Computed values

PBEsol gives a neutral H interstitial in YPd7 (Fm-3m) (32-atom cell) (remark: doubtful) an electronic density of states near the Fermi level (within about 0.4 eV) of 1.005 states/eV per atom. rev-vdW-DF2 gives monoclinic TaW$_{2}$S$_{4}$Se$_{2}$ (#8) an electronic density of states near the Fermi level (within about 0.4 eV) of 0.324 states/eV per atom. r²SCAN gives triclinic V$_{9}$Te$_{5}$Se$_{3}$ (#1) (remark: doubtful: the cells may differ in a second way, such as a distortion that only some of them made, so their differences needn't come from the stated change) an electronic density of states near the Fermi level (within about 0.4 eV) of 0.621 states/eV per atom. BEEF-vdW gives In substituting for Pd (site 2 of 2) in D024 TiPd3 (P63/mmc) (1 in 36) an electronic density of states near the Fermi level (within about 0.4 eV) of 0.780 states/eV per atom. HSE06 gives a neutral Rh-on-Co antisite in RhCoZnGa (F-43m) (32-atom cell) an electronic density of states near the Fermi level (within about 0.4 eV) of 0.287 states/eV per atom. HSE06 predicts that a Zn$_\text{In}$ center in monoclinic Mg$_{7}$In (#12) (1 in 4) has an electronic density of states near the Fermi level (within about 0.4 eV) of 0.365 states/eV per atom. r²SCAN gives MgTi2Pt2CuZn2 (P-4m2) an electronic density of states near the Fermi level (within about 0.4 eV) of 0.508 states/eV per atom. HSE06 gives triclinic MnAu$_{2}$Ag$_{6}$ (#2) an electronic density of states near the Fermi level (within about 0.4 eV) of 0.242 states/eV per atom, a spin polarization ratio near the Fermi energy of -7.02 % and a maximum local spin moment of 4.552 Bohr magnetons.